Formula; Symmetry; Case; expt.; Functional; Remark; Result
Y2S2Te; Immm; -; -; PBEsol; -; cell volume per atom 29.2 Å³ per atom
Hf2VS4Te2; Cm; -; -; HSE03; -; calculated electronic band gap 0.00 eV
CdCu2SrSb2; P-3m1; -; -; PET-MAD-S 1.6 (machine-learned potential); -; "C11 106.1 GPa; C12 47.13 GPa; C13 35.53 GPa; C33 67.79 GPa; C44 5.15 GPa"
MnCuSr2O3Se; P4/nmm; -; -; PBEsol; -; total magnetic moment per atom 0.50 Bohr magnetons per atom
NbRu3O8; C2/m; -; -; AM05; -; calculated electronic band gap 0.00 eV
LaSeCl; Pmmn; -; -; rev-vdW-DF2; doubtful: two programs disagree under rev-vdW-DF2; electron effective mass m* 1.95 m₀
AlGa6NSb6; Imm2; -; -; r²SCAN; -; formation energy per atom -0.15 eV/atom
VN; I41md; -; VN (NaCl type, Fm-3m): band gap 0 eV (a metal, no gap); HSE06; -; calculated electronic band gap 0.40 eV
CsHgScCl6; P312; -; -; SCAN; -; formation energy per atom -1.85 eV/atom
PbSr2H8; C2/m; at the lattice parameters of Sr2SnH8; -; HSE06; -; calculated lowest direct band-gap energy E_dir 2.538 eV
Ag2V; C2/m; -; -; PET-OMat-S (machine-learned potential); -; formation energy per atom 0.34 eV/atom
BiAgS; P1; -; -; r²SCAN; -; cell volume per atom 26.5 Å³ per atom
Zr2Y2O7 pyrochlore; -; uniaxial strain ∥ [001]: +3.6%; -; HSE06; -; calculated electronic band gap 4.43 eV
MnMg7O8; P4/mmm; uniaxial strain ∥ [110]: +0.5%; -; r²SCAN; -; "unit-cell parameter a 4.243 Å; cell parameter along the c axis 8.457 Å; ρ_calc 3.852 g/cm³; average nearest-neighbor distance 2.095 Å; minimum distance from O to its nearest neighbors 2.043 Å; first-shell O bond distance (max.) 2.186 Å"
Ni4PtAl3; P4/mmm; -; -; BLYP; doubtful: it includes the strain energy of another functional's geometry; formation energy per atom -0.58 eV/atom
Li2TeI6; R-3; -; -; rVV10; -; formation energy per atom -0.98 eV/atom
PtCo5Al6; Cmmm; -; -; r²SCAN; doubtful; lowest optical phonon frequency at Γ (imaginary shown as negative) 124.4 cm-1
Fe3Ni7; C2/m; -; -; r²SCAN; -; "density of states within about 0.2 eV of the Fermi energy 0.643 states/eV per atom; DOS spin polarization near E_F -56.00 %; maximum local spin moment 3.188 Bohr magnetons"
ZnRh3La2; R-3m; -; -; HSE06; -; cell volume per atom 18.9 Å³ per atom
Zn2Ag5; P-1; -; -; r²SCAN; -; cell volume per atom 16.4 Å³ per atom
V2Mg2SrO8; R3m; -; -; PBEsol+U; -; calculated lowest direct band-gap energy E_dir 3.303 eV
Ba2BiAsO6; R-3; on the lattice of Ba2BiSbO6; -; DD-PBE0; -; calculated electronic band gap 2.49 eV
Pd7Ge2Si2; P3m1; -; -; SevenNet-l3i5 (machine-learned potential); doubtful: it relaxed to a cell whose proportions differ from the given one's by over 8%; cell volume per atom 16.0 Å³ per atom
OsTiSr2O6; Fm-3m; -; -; r²SCAN; -; "density of states within about 0.2 eV of the Fermi energy 0.516 states/eV per atom; Hill shear modulus 98.55 GPa; VRH Young's modulus 253.9 GPa; C11 363.1 GPa; C12 118.2 GPa; C44 85.20 GPa"
Zn4N; Pm-3m; -; -; PET-OMAD-S (machine-learned potential); -; cell volume per atom 13.7 Å³ per atom
Al4MnCu; P4/mmm; on the lattice of Ti4MnCu; -; PBEsol; -; total magnetic moment per atom 0.28 Bohr magnetons per atom
Y2MgSiN4; I-42m; -; -; HSE06; -; calculated electronic band gap 2.37 eV
WZnN2; P63mc; -; -; r²SCAN; -; cell volume per atom 10.6 Å³ per atom
VTi2SSe5; P3m1; -; -; LDA; -; total magnetic moment per atom 0.11 Bohr magnetons per atom
GaPdSc; P63/mmc; -; -; PBEsol; without LO-TO splitting; ω_max(Γ) 275 cm-1
monoclinic AgSbS2; C2/c; C2 starting geometry; -; LDA; -; E − E(C2/c) 0.000 meV per atom
PtTl2F6; P-3m1; +3% uniaxial strain along [1-100], other dimensions held; -; r2SCANh; -; "spectral reflectance at 589 nm 9.666 %; refractive index at 589 nm 1.902; k at 589 nm 0.000; refractive index at 193 nm 2.482; k at 193 nm 0.308"